{"compound": "cubic PbNi2F6", "space_group": "Fm-3m", "method": "DFT (PBE)", "ΔHf [eV per atom]": -1.88}
{"compound": "double perovskite Ba2LuNbO6", "method": "r2SCANh", "ΔHf [eV per atom]": -3.42}
{"compound": "monoclinic CdCr2O5", "space_group": "C2/c", "method": "DFT (PBE)", "ΔHf [eV per atom]": -1.65}
{"compound": "orthorhombic VWCN", "space_group": "Pmm2", "method": "r2SCAN meta-GGA", "ΔHf [eV per atom]": -0.66}